First-principles data

Formula & Symmetry & Functional & Result \\
\hline
Pa$_3$Hg intermetallic & P4/mmm, tetragonal & r2SCAN & reflectance (λ = 450 nm) 64 %; reflectance (λ = 550 nm) 67 %; reflectance (λ = 633 nm) 68 %; reflectance (λ = 650 nm) 68 % \\
Mg$_2$SeS & R$\bar{3}$m, rhombohedral & r2SCAN & V$_{zz}$ at the S nucleus -1.34 ×10²¹ V/m²; quadrupole asymmetry parameter for sulfur 0.00; abs(C$_Q$) for S 2.25 MHz; highest-frequency S NQR line 1.12 MHz \\
ZrNbFe$_4$ intermetallic & F$\bar{4}$3m, cubic & r2SCAN with spin–orbit coupling & net spin magnetization 1.03 T \\
CsAlThS$_4$ (cesium aluminum thorium sulfide) & P2$_1$/m, monoclinic & HSE06 & theoretical band-gap energy 3.2 eV \\